Simulation summary

With r2SCAN on HSE06 geometries, we obtain for Ag on a lattice site in Ge (at the measured lattice, charge -2, spin 1/2, about Cs symmetry, nucleus: Ge with 3 Ge at 2.43 to 2.45 Å and 1 Ag at 2.48 Å, with the most spin) (remark: probably depends on the cell's size; sensitive to the k-mesh; the isotropic part lacks core polarization) a ⁷³Ge Fermi contact hyperfine interaction of -77.7 MHz and a ⁷³Ge dipolar hyperfine constant T (A∥ = a_iso + 2T) of -11.4 MHz.
Calculations on a defect pair of Ge on a lattice site and O on a lattice site in cubic diamond (C) (charge -1, spin 1/2, about C1 symmetry, nucleus: Ge with 1 O at 1.71 Å and 4 C at 1.81 to 2.24 Å, part of the defect, 2.57 Å from the atom with the most spin) with DFT-HSE06 (remark: the isotropic part lacks core polarization) yield a ⁷³Ge Fermi contact hyperfine interaction of 6.09 MHz and a ⁷³Ge dipolar hyperfine constant T (A∥ = a_iso + 2T) of 0.41 MHz.
Calculations on a defect pair of a substitutional Ga impurity at the Si site and a vacant Si site in zinc-blende Si0.5Ge0.5 (an ordered alloy, charge 0, spin 1/2, about C1 symmetry, nucleus: Ge with 2 Si at 2.43 to 2.45 Å and 1 Ga at 2.56 Å, 3.63 Å from the atom with the most spin) with PBEsol on HSE06 geometries (remark: the isotropic part lacks core polarization) yield a ⁷³Ge Fermi contact hyperfine interaction of -40.6 MHz and a ⁷³Ge dipolar hyperfine constant T (A∥ = a_iso + 2T) of -2.16 MHz.
Calculations on a defect pair of a substitutional F impurity at the O site and a substitutional Ge impurity at the Al site in alpha-Al2O3 (charge -1, spin 1/2, about C1 symmetry, nucleus: Ge with 2 O at 1.94 to 1.95 Å, part of the defect and with the most spin) with r2SCAN on HSE06 geometries (remark: this charge is never the stable one; the isotropic part lacks core polarization) yield a ⁷³Ge Fermi contact hyperfine interaction of -4.97 MHz and a ⁷³Ge dipolar hyperfine constant T (A∥ = a_iso + 2T) of -46.0 MHz.
Calculations on a substitutional Tc impurity at the Ge site in tetragonal GeO2 (charge +1, spin 1, about C2h symmetry, nucleus: Ge with 6 O at 1.85 to 1.91 Å, 2.93 Å from the atom with the most spin, mean of 2 alike) with DD-PBE0 on HSE06 geometries (remark: the ground state is unsure; the isotropic part lacks core polarization) yield a ⁷³Ge Fermi contact hyperfine interaction of -15.9 MHz and a ⁷³Ge dipolar hyperfine constant T (A∥ = a_iso + 2T) of -0.51 MHz.